Task: estimate the PET-OMAD-S (machine-learned potential) result for Hf5WZn2 (space group I4/mmm, tetragonal).
Answer: lowest optical phonon at the zone centre (negative if imaginary) 37.26 cm⁻¹